Task: estimate the PBEsol result for Pt2ZnSi (P21/m).
Answer: electronic density of states near the Fermi level (within about 0.2 eV) 0.371 states/eV per atom

Task: estimate the PBEsol result for SrPbCu2As2 (P-3m1) (at the lattice parameters of SrCaCu2As2).
Answer: electronic density of states near the Fermi level (within about 0.2 eV) 0.165 states/eV per atom

Q: What does LDA (VWN) give for iridium(IV) sulfide (IrS2) (P42/mnm)?
A: The electronic density of states near the Fermi level (within about 0.2 eV) is 0.965 states/eV per atom.

Task: estimate the r2SCAN result for Pt4Au3Sn (I4/mmm).
Answer: electronic density of states near the Fermi level (within about 0.2 eV) 0.350 states/eV per atom

Q: What does LAK give for CeNi2P2 (I4/mmm) (remark: doubtful: the average over energy may be far from the value at the Fermi level itself, and can even change the other way)?
A: The electronic density of states near the Fermi level (within about 0.2 eV) is 0.875 states/eV per atom.

Q: What does r2SCAN give for Ir8Ga (I4/mmm)?
A: The electronic density of states near the Fermi level (within about 0.2 eV) is 1.070 states/eV per atom.

Q: What does LDA give for PtPd8 (I4/mmm)?
A: The electronic density of states near the Fermi level (within about 0.2 eV) is 2.152 states/eV per atom.

Q: What does WC give for Lu2SnO (P4/nmm)?
A: The electronic density of states near the Fermi level (within about 0.2 eV) is 0.172 states/eV per atom.

Q: What does r2SCAN give for Ni5In3 (Cmmm) (+1.6% (010) biaxial strain, out-of-plane dimension fixed)?
A: The electronic density of states near the Fermi level (within about 0.2 eV) is 0.582 states/eV per atom, the strain energy per atom is 7.042 meV atom⁻¹ and the mean in-plane normal stress in the tension-positive convention is 4.868 GPa.

Q: What does HSEsol give for Zr3Rh (Pm-3n)?
A: The electronic density of states near the Fermi level (within about 0.2 eV) is 0.840 states/eV per atom.

Q: What does r²SCAN-L give for Sn4CGe3 (P3m1) (remark: doubtful)?
A: The electronic density of states near the Fermi level (within about 0.2 eV) is 0.253 states/eV per atom.

Q: What does LDA give for Ti2Ta2N3 (I4/mmm)?
A: The electronic density of states near the Fermi level (within about 0.2 eV) is 0.513 states/eV per atom.

Q: What does LDA give for VNi8 (I4/mmm)?
A: The electronic density of states near the Fermi level (within about 0.2 eV) is 1.332 states/eV per atom, the spin polarization near the Fermi level is -20.74 % and the largest atomic spin magnetic moment is 0.161 μ_B.

Q: What does LDA give for VCrPt6 (P4/mmm)?
A: The electronic density of states near the Fermi level (within about 0.2 eV) is 1.024 states/eV per atom, the spin polarization near the Fermi level is 60.53 %, the largest atomic spin magnetic moment is 2.680 μ_B, the uniaxial magnetocrystalline anisotropy constant Ku (positive for easy axis) is -0.172 MJ/m³ and the orbital moment m_orb of the most strongly magnetic element is 0.108 μ_B.

Q: What does optB86b-vdW give for LaPdAuSn2 (P4/nmm) (+1.5% uniaxial strain along [110], other dimensions held)?
A: The electronic density of states near the Fermi level (within about 0.2 eV) is 0.433 states/eV per atom.

Q: What does r2SCAN give for A15 V3Sn ((111) biaxial strain, ε = -1.5%) (remark: doubtful: the average over energy may be far from the value at the Fermi level itself, and can even change the other way)?
A: The electronic density of states near the Fermi level (within about 0.2 eV) is 1.351 states/eV per atom.